* rocksalt InTe: r2SCAN+rVV10, from the optical spectrum conduction-electron plasma energy 6.80 eV